DFT results

[r2SCAN+rVV10] TaS2 [R3m]: electron affinity of the monolayer = 5.91 eV, overall nucleus-to-nucleus thickness of the 2D sheet = 3.12 Å, layer strain upon isolation from the bulk = 0.0 %, center-to-center distance between adjacent layers in the bulk = 6.16 Å, closest interlayer contact distance = 3.59 Å
[r2SCAN+rVV10] GdOI [P4/nmm]: electron affinity of the monolayer = 3.13 eV, overall nucleus-to-nucleus thickness of the 2D sheet = 6.01 Å, layer strain upon isolation from the bulk = 0.0 %, center-to-center distance between adjacent layers in the bulk = 9.19 Å, closest interlayer contact distance = 4.25 Å
[r2SCAN+rVV10] TeSe₂ [P3̄m1, trigonal]: electron affinity of the monolayer = 5.07 eV, overall nucleus-to-nucleus thickness of the 2D sheet = 3.32 Å, layer strain upon isolation from the bulk = -0.4 %, center-to-center distance between adjacent layers in the bulk = 6.11 Å, closest interlayer contact distance = 3.59 Å
[r2SCAN+rVV10] Ba₂TeI₂ [P3̄m1, trigonal]: electron affinity of the monolayer = 3.53 eV, overall nucleus-to-nucleus thickness of the 2D sheet = 7.71 Å, layer strain upon isolation from the bulk = -1.0 %, center-to-center distance between adjacent layers in the bulk = 10.63 Å, closest interlayer contact distance = 4.25 Å
[r2SCAN+rVV10] Ca2MgBr6 [C2/m]: electron affinity of the monolayer = 2.43 eV, overall nucleus-to-nucleus thickness of the 2D sheet = 3.22 Å, layer strain upon isolation from the bulk = 0.0 %, center-to-center distance between adjacent layers in the bulk = 6.30 Å, closest interlayer contact distance = 3.90 Å
[r2SCAN+rVV10] nickel palladium telluride (NiPd₃Te₈) [C2/m, monoclinic]: electron affinity of the monolayer = 4.55 eV, overall nucleus-to-nucleus thickness of the 2D sheet = 2.85 Å, layer strain upon isolation from the bulk = -2.2 %, center-to-center distance between adjacent layers in the bulk = 5.18 Å, closest interlayer contact distance = 3.34 Å
[r2SCAN+rVV10] GeIr2Se5 [P2/m]: electron affinity of the monolayer = 5.17 eV, overall nucleus-to-nucleus thickness of the 2D sheet = 11.05 Å, center-to-center distance between adjacent layers in the bulk = 12.03 Å, closest interlayer contact distance = 3.72 Å
[r2SCAN+rVV10] SnS (tin monosulfide) [Cmcm, orthorhombic]: electron affinity of the monolayer = 3.04 eV, overall nucleus-to-nucleus thickness of the 2D sheet = 2.96 Å, layer strain upon isolation from the bulk = -0.2 %, center-to-center distance between adjacent layers in the bulk = 5.78 Å, closest interlayer contact distance = 3.54 Å